At the r²SCAN+SOC level, a ZrPo(101̄0) slab (space group #194) (6.5 Å thick film) (remark: doubtful) shows a DOS within ~0.2 eV of EF of 0.351 states/eV per atom.

According to rev-vdW-DF2, a 2D sheet of HfTaS₂Se₂ (space group #8) (2-layer stack) has a DOS within ~0.2 eV of EF of 0.393 states/eV per atom.

At the DFT (PBEsol) level, the (001) surface of ScZrZn3 (space group Cmcm) (8.5 Å film) shows a DOS within ~0.2 eV of EF of 1.311 states/eV per atom.

According to HSEsol, an Y₃GaSe₂(010) slab (space group #71) (8.6 Å thick film) has a DOS within ~0.2 eV of EF of 0.273 states/eV per atom.

According to DFT (PBEsol), the (100) surface of GeSiC2 (space group Ama2) (13.2 Å film) has a DOS within ~0.2 eV of EF of 0.241 states/eV per atom.

At the DFT (LDA) level, a VSn₂(0001) slab (space group #180) (12.1 Å thick film) shows a DOS within ~0.2 eV of EF of 1.064 states/eV per atom, a near-EF spin polarization of 11.11 % and a maximum local spin moment of 1.856 Bohr magnetons.

According to DFT (PBEsol), the (101) surface of IrO2 (space group P42/mnm) (12.9 Å film) has a DOS within ~0.2 eV of EF of 0.538 states/eV per atom.

According to DFT (r2SCAN), Y4Ir2Pd (space group R-3m) has a DOS within ~0.2 eV of EF of 0.479 states/eV per atom.

According to DFT (r2SCAN), Hf₂Mo₂C₃ (space group #12) has a DOS within ~0.2 eV of EF of 0.400 states/eV per atom.

At the r²SCAN+SOC level, a Sc₄Pd₂AuGa(101̄0) slab (space group #166) (4.0 Å thick film) shows a DOS within ~0.2 eV of EF of 0.915 states/eV per atom.

According to DFT (r2SCAN), an AlSnS₂(100) slab (space group #140) (15.6 Å thick film) has a DOS within ~0.2 eV of EF of 0.145 states/eV per atom.

According to DFT (r2SCAN), Ir₂Pt (space group #139) has a DOS within ~0.2 eV of EF of 1.176 states/eV per atom and an average vF of 4.964 10⁵ m/s.